Calculated properties

[DFT (r2SCAN)] WN (tungsten mononitride) (space group P3m1, trigonal), neutral interstitial H atom (H(i)), 36-atom host supercell: maximum host-atom displacement = 0.065 Å
[DFT-LDA] chalcopyrite magnesium silicon nitride (space group I-42d, tetragonal), (110) surface, film 4.9 angstroms in thickness: CBM depth below vacuum = 3.18 eV
[DFT (PBE)] YScInN3 (space group Imm2), Zn substituting for In, 1 in 5: cell length a = 3.347 Å, unit-cell parameter b = 4.711 Å, c-axis length = 9.929 Å, ⟨d⟩ from the doped site to its 6 NNs = 2.412 Å, relative variation of the volume per atom = -0.735 %
[PET-OMat-S (machine-learned potential)] HfZrC (space group Pmn21): volume per atom = 16.8 Å³/atom
[hybrid DFT (HSE06)] P4Sr3 (space group Fdd2, orthorhombic), (010) surface, film 4.3 angstroms in thickness: CBM depth below vacuum = 1.56 eV
[DFT (PBEsol)] NiRuSi2 (space group P21, monoclinic), Fe incorporated on the Ru sublattice (Fe(Ru)), 12.5% Fe substitution: cell length a = 4.543 Å, unit-cell parameter b = 4.583 Å, c-axis length = 4.544 Å, ⟨d⟩ from the doped site to its 13 NNs = 2.579 Å, relative variation of the volume per atom = -1.146 %
[DFT (PBE)] AlN6Sc3Y2 (space group C2/m, monoclinic), (010) surface, film 14.6 angstroms in thickness: avg. NN distance r_NN = 2.167 Å, distance between the top and bottom atomic planes of the slab = 12.99 Å, shortest interatomic contact = 1.998 Å
[DFT (PBEsol)] MoN2Ti (space group P-6m2, hexagonal): DOS near E_F (about ±0.2 eV) = 0.433 states/eV per atom, average band velocity magnitude at E_F = 4.487 10⁵ m/s
[DFT (r2SCAN)] ReS2TaTe2 (space group Imm2, orthorhombic), (110) surface, film 15.3 angstroms in thickness: DOS near E_F (about ±0.2 eV) = 0.394 states/eV per atom
[hybrid DFT (HSE06)] CdCr2S4 (space group I41/amd), Al substituting for Cd, 1 in 4 (remark: doubtful: the moment doesn't fit the electron count, so bands are partly filled on this k-mesh): theoretical maximum bandgap in the neighbourhood of the Fermi energy = 1.668 eV, theoretical electronic gap between occupied and empty levels = 0.000 eV, total spin moment per cell = 24.5 μ_B, largest atomic spin magnetic moment = 3.220 μ_B; vs measured: undoped CdCr2S4 (spinel, Fd-3m): optical gap = 1.57 eV (absorption edge)
[DFT (PBE)] C40 NbSi2 (space group P6422) (remark: doubtful: it includes the strain energy of another functional's geometry): formation energy = -0.55 eV per atom; vs measured: formation enthalpy = -32.1 kcal/mol, or -0.464 eV/atom (298 K)
[PBE+D3(BJ)] WMoTe4 (space group Cm), sheet, 4 layers: theoretical band-gap energy = 0.75 eV
[DFT (PBE)] GeSi4 (space group R3m, rhombohedral), neutral vacant Si site (Va(Si)) (site 1 of 8), 40-atom cell, Si-rich growth conditions (remark: doubtful: it includes the strain energy of another functional's geometry): energy of formation = 2.92 eV
[PBE+D3(BJ)] AgAsCa (space group P63/mmc, hexagonal), (11-20) surface, film 8.8 angstroms in thickness: CBM depth below vacuum = 3.34 eV
[PBE+D4] Al2As2InP (space group Imm2, orthorhombic) (remark: doubtful: it includes the strain energy of another functional's geometry): formation energy = -0.37 eV per atom
[DFT (PBEsol)] BaO6PbZr2 (space group P4/mmm, tetragonal): cell length a = 4.164 Å, c-axis length = 8.323 Å, crystal density = 7.168 g/cm3, avg. NN distance r_NN = 2.249 Å, mean nearest-neighbour (NN) distance of zirconium for a coordination number of 6 = 2.082 Å
[DFT (r2SCAN)] diamond cubic silicon, substitutional B (B(Si)), 1 out of 54: substitution energy E_sub = 0.94 eV
[PBE0@PBE] Al5InN6 (space group P2/m, monoclinic): theoretical maximum bandgap in the neighbourhood of the Fermi energy = 5.469 eV, theoretical electronic gap between occupied and empty levels = 5.469 eV
[DFT (PBEsol)] HfTiO4 (hafnium titanate) (space group Pmn21, orthorhombic), (100) surface, film 5.9 angstroms in thickness: CBM depth below vacuum = 3.54 eV
[DFT (r2SCAN)] NaBi (space group P4/mmm), (110) surface, 14.4 Å film (remark: doubtful): surface energy = 0.29 J/m²
[DFT-LDA] Ga4TeSe3 (space group P3m1): theoretical maximum bandgap in the neighbourhood of the Fermi energy = 0.291 eV, theoretical electronic gap between occupied and empty levels = 0.291 eV
[DFT (PBEsol)] MoWSeTe3, sheet (remark: doubtful): workfunction = 4.51 eV
[WC] AlSiSr (space group P-6m2, hexagonal), (11-20) surface, film 10.6 angstroms in thickness: workfunction = 3.62 eV
[PET-OMat-S (machine-learned potential)] Mo3RuSi4 (space group P-6m2, hexagonal): elastic tensor component C44 = 164.7 GPa, frequency of the highest optical mode at Γ in the computed cell = 417.1 cm^-1, mixing enthalpy with respect to P-6m2 RuSi and P-6m2 MoSi = -29.14 meV/atom, Poisson's ratio from the Hill-averaged bulk and shear moduli = 0.298, longitudinal sound velocity v_l (polycrystalline) = 6.796 km/s, speed of sound (shear waves, polycrystal) = 3.646 km/s
[DFT-LDA] Hg3SeTe4Zn2 (space group R3m, rhombohedral), (11-20) surface, film 8.8 angstroms in thickness: CBM depth below vacuum = 4.14 eV
[DFT (PBE)] TiMoSi2 (space group Pmn21): DOS near E_F (about ±0.2 eV) = 0.464 states/eV per atom
[DFT (PBE)] GeSi2Sn (space group P3m1, trigonal), (11-20) surface, H-terminated 8.2 Å slab: γ (relative to bulk and molecular H2) = 0.198 J/m²
[DFT (PBEsol)] TaW, (100) film, about 8 Å thick, with Mo for the outermost Ta: avg. NN distance r_NN = 2.662 Å, thickness excluding van der Waals radii = 5.989 Å, distance from a substituent to the closest unsubstituted atom of the slab = 2.635 Å
[r2SCAN+rVV10] Mo2S3Se (space group Pmn21), neutral S vacancy (site 1 of 3), 24-atom cell: theoretical electronic gap between occupied and empty levels = 0.182 eV
[DFT (PBE)] GeO8Si3 (space group Cmmm, orthorhombic), neutral vacant O site (Va(O)) (site 1 of 3), 24-atom host supercell: mean outward relaxation of the nearest neighbours around the defect = -0.057 Å, maximum host-atom displacement = 0.450 Å
[PBE0@PBE] BaCsI3 (space group Pnma, orthorhombic), (010) surface, film 5.2 angstroms in thickness: IP = 7.48 eV
[rev-vdW-DF2] C2Pb3Si (space group P3m1, trigonal), freestanding sheet, 2 monolayers (remark: doubtful): workfunction = 4.71 eV